Relaxed structures from a DFT study of a Ge dangling bond (backed by two Ge and one O) near the interface of SiO2 on Ge(001)

They can include metastable forms and reference structures, such as a clean host or a free molecule. Learned potentials proposed many of the starting structures, and made any amorphous part.

A reaction's end (Ge96H4O71Si30, charge +1, net moment 1 μB), relaxed in r2SCAN:
201
Lattice="11.3532 0 0 0 11.3532 0 -0.0758 -0.4005 28.642" pbc="T T T"
O 11.336 5.688 0.363
O 5.635 11.214 0.369
Ge 9.829 10.115 0.608
Ge 6.931 6.859 0.798
Ge 10.269 4.37 0.871
Ge 6.697 1.109 1.039
Ge 3.653 3.693 1.03
Ge 4.506 10.037 1.036
Ge 2.007 1.846 1.082
Ge 1.135 6.788 1.134
Ge 11.164 8.578 2.141
Ge 8.432 5.463 2.158
Ge 0.056 2.732 2.287
Ge 5.651 8.328 2.316
Ge 8.443 11.261 2.262
Ge 5.462 2.729 2.357
Ge 2.711 5.462 2.42
Ge 2.851 11.29 2.362
Ge 9.894 1.326 3.64
Ge 9.815 7.025 3.57
Ge 1.324 9.838 3.63
Ge 7.022 4.113 3.652
Ge 4.183 6.94 3.703
Ge 7.092 9.774 3.706
Ge 4.219 1.271 3.865
Ge 1.317 4.115 3.866
Ge 8.458 2.718 5.084
Ge 5.632 5.543 5.113
Ge 11.218 5.623 5.108
Ge 2.741 8.399 5.073
Ge 8.475 8.362 5.135
Ge 11.294 11.251 5.094
Ge 2.772 2.697 5.237
Ge 5.668 11.182 5.174
Ge 7.077 1.29 6.542
Ge 9.832 4.173 6.517
Ge 1.333 6.998 6.528
Ge 7.029 6.965 6.538
Ge 4.17 9.786 6.525
Ge 9.892 9.812 6.52
Ge 1.329 1.281 6.576
Ge 4.22 4.143 6.566
Ge 11.27 2.752 7.938
Ge 5.597 8.377 7.945
Ge 5.644 2.709 7.966
Ge 2.772 5.573 7.951
Ge 8.433 5.557 7.98
Ge 11.296 8.416 7.98
Ge 2.764 11.213 7.967
Ge 8.473 11.216 7.963
Ge 9.879 1.317 9.344
Ge 4.208 1.278 9.356
Ge 1.356 4.143 9.365
Ge 7.035 4.134 9.403
Ge 4.193 6.976 9.375
Ge 9.856 6.991 9.381
Ge 1.353 9.826 9.412
Ge 7.011 9.803 9.356
Ge 5.604 -0.142 10.804
Ge 11.276 -0.068 10.8
Ge 2.811 2.719 10.772
Ge 8.451 2.674 10.79
Ge 5.604 5.557 10.809
Ge 11.302 5.578 10.787
Ge 2.797 8.405 10.801
Ge 8.416 8.407 10.808
Ge 1.417 1.292 12.209
Ge 7.029 1.263 12.211
Ge 4.221 4.109 12.219
Ge 9.843 4.143 12.159
Ge 1.378 7.002 12.193
Ge 6.995 6.988 12.245
Ge 9.82 9.884 12.184
Ge 4.189 9.81 12.259
Ge 0.122 2.913 13.527
Ge 11.288 8.503 13.517
Ge 5.684 2.702 13.648
Ge 8.396 5.488 13.595
Ge 2.811 5.559 13.598
Ge 2.76 -0.144 13.709
Ge 8.38 -0.145 13.713
Ge 5.56 8.38 13.725
H 10.65 1.785 14.438
Ge 9.901 6.974 14.781
Ge 4.229 1.286 15.049
Ge 7.184 3.988 15.121
Ge 1.367 4.27 15.121
Ge 4.13 6.962 15.135
Ge 1.3 9.806 15.119
Ge 6.973 9.774 15.176
Ge 9.425 1.2 15.51
Ge 0.342 6.223 16.225
Ge 3.056 2.99 16.318
Ge 5.504 5.277 16.329
Ge 8.697 8.409 16.296
Ge 2.213 7.896 16.37
Ge 5.587 -0.074 16.573
Ge 10.918 10.867 16.567
Ge 9.133 3.439 16.753
O 4.193 4.221 16.887
O 10.05 9.363 16.889
O 6.751 0.998 17.378
O 2.427 2.324 17.837
O 6.392 5.687 17.817
O 10.824 6.042 17.766
O 8.251 7.582 17.774
H 2.508 8.222 17.831
O 4.624 10.496 17.86
O 5.705 8.137 18.114
O 11.294 -0.062 18.253
O 8.385 2.814 18.262
Si 6.893 7.081 18.473
Si 7.069 1.971 18.649
O 1.256 4.51 18.708
O 5.828 2.947 18.958
Si 5.17 9.413 18.95
Si 2.196 3.271 19.129
Si 0.136 5.575 19.169
O 8.933 10.61 19.334
Si 10.536 10.72 19.575
O 3.547 3.925 19.686
O 6.403 10.004 19.78
O 0.808 6.864 19.879
O 11.011 9.224 19.941
O 7.265 1.117 20.002
O 4.036 8.9 19.961
Si 5.062 3.715 20.137
O 10.391 4.87 20.102
O 7.218 7.027 20.075
Si 7.631 10.921 20.237
O 1.559 2.418 20.343
O 5.602 5.182 20.46
O 10.838 0.359 20.812
Si 0.485 8.164 20.792
O 9.536 2.614 21.242
Si 6.865 5.864 21.161
Si 9.568 4.229 21.33
O 8.07 4.802 21.275
O 1.847 8.875 21.309
Si 3.39 8.4 21.35
O 3.37 6.774 21.466
O 5.128 2.943 21.56
O 1.67 4.556 21.837
O 7.897 10.645 21.798
Si 10.438 1.448 21.931
Si 1.606 2.909 21.894
O 11.067 7.63 22.118
Si 2.678 5.69 22.466
O 0.361 2.179 22.594
O 4.181 9.08 22.588
O 2.885 2.424 22.735
O 10.307 4.613 22.724
O 6.461 6.359 22.659
Si 4.259 3.259 22.893
O 9.675 0.68 23.135
O 3.885 4.826 23.129
Si 8.189 0.065 23.189
O 7.174 1.302 23.402
O 1.791 6.574 23.497
O 4.859 0.139 23.554
Si 0.378 7.381 23.58
Si 4.341 10.006 23.907
O 5.091 2.72 24.148
Si 5.791 1.271 24.228
Si 9.915 5.144 24.192
O 8.329 5.351 24.152
Si 7.049 6.308 24.177
O 0.617 8.831 24.241
O 7.957 10.365 24.391
O 10.702 6.525 24.477
O 7.518 7.799 24.548
O 2.896 10.186 24.593
O 5.471 9.382 24.9
Si 7.07 9.233 25.124
Si 1.625 9.498 25.294
O 10.22 4.119 25.411
O 6.122 5.713 25.39
O 6.079 1.001 25.808
O 8.287 2.437 26.06
O 2.207 8.32 26.245
O 0.794 10.571 26.192
Si 9.196 3.677 26.583
H 9.619 7.887 26.622
O 7.471 9.259 26.707
Si 6.869 2.048 26.757
Si 6.532 4.971 26.79
O 6.005 3.434 26.866
O 8.164 4.906 26.946
Si 8.634 8.49 27.543
Si 2.443 8.352 27.833
Si 0.815 10.858 27.787
O 9.939 3.219 27.94
O 1.683 0.843 28.059
O 5.933 5.76 28.087
O 7.22 1.455 28.207
H 3.929 3.651 28.239
O 3.951 8.798 28.195
O 2.074 6.911 28.428
O 1.466 9.51 28.473
O 10.754 -0.313 28.553
O 8.063 7.432 28.607
